Calculated properties

MgCd5S4Te2 [Cm], Au substituting for Cd (site 3 of 5), 1 in 15 / r²SCAN (remark: doubtful) / substitution energy: 1.94 eV